YPd₂AgGa₂ [P3̄m1, #164]
functional: PBEsol
volume: 17.4 Å³ per atom

Sr₂Lu₂Cu₂Se₃S₃ [Cm, #8], ε_[010] = -1.5%, uniaxial
functional: r2SCAN
calculated band gap: 1.35 eV

Ni2CuAl2 [P3m1]
functional: LDA
volume: 12.6 Å³ per atom

Cs₂TiSe₃ [Cmcm, #63], biaxially strained by +1% in the (010) plane
functional: PBEsol
energy relative to the unstrained cell: 0.875 meV/atom
mean in-plane stress, positive in tension: 0.409 GPa

Ag₉Li [P4/mmm, #123], lattice fixed to that of Ag₉Cu
functional: r2SCAN
remark: without LO-TO splitting
highest zone-center phonon frequency: 355 cm⁻¹

PbCd₂SSe₂ [P3̄m1, #164]
functional: r2SCAN
volume: 24.1 Å³ per atom

PdCoO₂ delafossite, ε_[0001] = +1%, uniaxial
functional: PBEsol
volume: 10.1 Å³ per atom

ZrAl₂Ga [I4/mmm, #139]
functional: PBEsol
volume: 17.2 Å³ per atom

SrMgO₄ [C2, #5]
functional: r²SCAN+D3(BJ)-ATM
hole mass (harmonic mean over directions): 1.831 m_e

CdZnSi₂Sb₃P [P1, #1]
functional: LDA
mean electron effective mass: 0.19 electron masses

SnSi₂Ge₃ [Cm, #8], biaxially strained by -1% in the (001) plane
functional: rVV10
energy relative to the unstrained cell: 2.000 meV/atom
mean in-plane stress, positive in tension: -1.271 GPa

Zn₄SSeTe₂ [P3m1, #156]
functional: r2SCAN
remark: without LO-TO splitting
highest zone-center phonon frequency: 306 cm⁻¹

TaVC [Cm, #8]
functional: r2SCAN
volume: 12.4 Å³ per atom

Ti3V3C2N4 [P3m1]
functional: r²SCAN+SOC
remark: doubtful: it includes the strain energy of another functional's geometry
formation energy: -1.33 eV per atom

AgIn₂PSe₂ [I4̄m2, #119], biaxially strained by -0.5% in the (001) plane
functional: PET-MAD-S 1.6 (machine-learned potential)
lowest optical phonon at the zone centre (negative if imaginary): 30.85 cm⁻¹

Ti₃Os [Immm, #71]
functional: r2SCAN
lowest optical phonon at the zone centre (negative if imaginary): 152.8 cm⁻¹

NaAuBaSe₂ [P2/c, #13]
functional: r2SCAN
mean distance from Se to its nearest neighbour: 2.428 Å

beta-molybdenum digermanide, applied [001]–[100] shear of +1.5%
functional: PET-MAD-S 1.6 (machine-learned potential)
remark: without LO-TO splitting
highest zone-center phonon frequency: 252 cm⁻¹

RuNiGe₂ [P4/mmm, #123]
functional: MACE-MPA-0 (machine-learned potential)
elastic constant C44: 9.83 GPa
Poisson's ratio (Hill average): 0.436
longitudinal speed of sound in a polycrystal: 4.677 km/s
transverse speed of sound in a polycrystal: 1.572 km/s
elastic Debye temperature: 224.0 K

O1-NiO2 [P-3m1], -0.8% uniaxial strain along [1-100]
functional: LDA
remark: doubtful: it relaxed to a cell whose proportions differ from the given one's by over 8%
lowest optical phonon at the zone centre (negative if imaginary): 512.3 cm⁻¹

In₂Al₃N₂Sb₃ [R3m, #160]
functional: HSE06
formation energy: 0.12 eV per atom

Rb₂BaThS₄ [P2/m, #10]
functional: PBEsol
formation energy: -1.81 eV per atom

NaKTe [F4̄3m, #216]
functional: PBEsol
shear modulus (Hill average): 6.48 GPa
Young's modulus (Hill average): 17.22 GPa
elastic constant C11: 28.33 GPa
elastic constant C12: 10.97 GPa
elastic constant C44: 5.32 GPa

La₂RuSe [P4/mmm, #123]
functional: r2SCAN
density of states within about 0.2 eV of the Fermi level: 0.445 states/eV per atom